* YSr2TlBr8 in P2/m: r2SCAN+rVV10 electron m* at 21° relative to [101] 3.5 m_0, m_e* (23° from a*) 8.1 m_0
* C13H11N3O2Os in P-1: r2SCAN+rVV10 effective mass m_n* for electrons 15° away from the c axis 2.8 m_0, m_e* (9° from [100]) 5.8 m_0, effective electron mass at 5° to the b* axis 24 m_0
* CuCsSe4 in P2_12_12_1: r2SCAN+rVV10 electron mass parallel to the a-axis 0.28 m_0, m_e*[010] 41 m_0
* SnZrTe4 in Cmc2_1: r2SCAN+rVV10 electron mass parallel to the a-axis 0.32 m_0, electron mass parallel to the c-axis 0.57 m_0, m_e*[010] 0.59 m_0
* LuTeAt in Pmmn: r2SCAN+rVV10 electron mass parallel to the a-axis 0.46 m_0, m_e*[010] 0.58 m_0, electron mass parallel to the c-axis 1.1 m_0
* AuRb4I2Cl in P2/m: r2SCAN+rVV10 m_e*[010] 0.40 m_0, electron mass parallel to the a-axis 1.1 m_0, m_e* (⊥ ab) 7.5 m_0
* GaNbO4 (gallium orthoniobate) in P2/c: r²SCAN electron m* at 18° relative to the a–b plane normal 0.70 m_0, m_e*[010] 1.7 m_0, m_e* (18° from [100]) 2.0 m_0
* C8H17B10NO in P2_1: r2SCAN+rVV10 m_e*[010] 4.4 m_0, electron mass parallel to the a-axis 12 m_0
* Mn2SrS4 in Fdd2: r²SCAN electron mass parallel to the c-axis 0.29 m_0, electron mass parallel to the a-axis 0.85 m_0, m_e*[010] 1.1 m_0
* La2NiO4 in I4/mmm: r2SCAN+U effective mass of electrons in the (001) plane 0.52 m_0, electron mass parallel to the c-axis 0.79 m_0
* MgCrO4 (magnesium chromate(VI)) in C2/m: r²SCAN m_e*[010] 3.6 m_0, m_e* (18° from a*) 9.4 m_0, effective mass m_n* for electrons 18° away from the c axis 13 m_0
* UThBa2S6 in P2_1/c: r2SCAN+rVV10 electron m* at 4° relative to the a–b plane normal 1.9 m_0, m_e* (4° from [100]) 5.6 m_0, m_e*[010] 5.6 m_0
* Rb2TiBr2Cl4 in I4/mmm: r2SCAN+rVV10 effective mass of electrons in the (001) plane 4.0 m_0, electron mass parallel to the c-axis 1.9 m_0
* Sn2PbRb2S4 in C2/m: r2SCAN+rVV10 m_e*[010] 0.32 m_0, m_e* (4° from a*) 0.45 m_0, effective mass m_n* for electrons 4° away from the c axis 1.6 m_0
* FrNH2 in P21/m: r²SCAN electron m* at 15° relative to [10−1] 0.29 m_0, m_e* along [101] 0.35 m_0, m_e*[010] 0.38 m_0
* Ru2MgSrO8 in P-3m1: r²SCAN effective mass of electrons in the (001) plane 4.2 m_0, electron mass parallel to the c-axis 8.5 m_0
* Be2BrCl3 in Cm: r2SCAN+rVV10 m_e*[010] 0.54 m_0, effective mass m_n* for electrons 13° away from the c axis 0.60 m_0, m_e* (13° from a*) 0.73 m_0
* C10H20I2N2O2Si2 in P2_1/c: r2SCAN+rVV10 m_e*[010] 7.2 m_0
* BaPt2S3 in P41212: r²SCAN effective mass of electrons in the (001) plane 1.2 m_0, electron mass parallel to the c-axis 0.72 m_0
* Na2Li3CoO4 in Pnnm: r2SCAN+U electron mass parallel to the c-axis 24 m_0
* CsAuI6 in P-1: r2SCAN+rVV10 electron m* at 15° relative to [10−1] 0.80 m_0, electron effective mass m_e* (13° off the b-axis) 0.90 m_0, electron m* at 24° relative to [101] 11 m_0
* Rb2S2 in Immm: r2SCAN+rVV10 m_e*[010] 0.43 m_0, electron mass parallel to the a-axis 0.91 m_0, electron mass parallel to the c-axis 1.2 m_0
* PbRuTeO6 in P312: r²SCAN effective mass of electrons in the (001) plane 18 m_0
* HgTe (mercury(II) telluride) in Pnma: r2SCAN+rVV10 m_e*[010] 0.099 m_0, electron mass parallel to the c-axis 0.14 m_0, electron mass parallel to the a-axis 0.63 m_0; vs experimental value: HgTe (phase not stated): electron mass 0.031 m_e (4.4 K, Γ8 band, interband magnetoabsorption); HgTe (zincblende, F-43m): electron mass 0.03 m_e (300 K, density-of-states)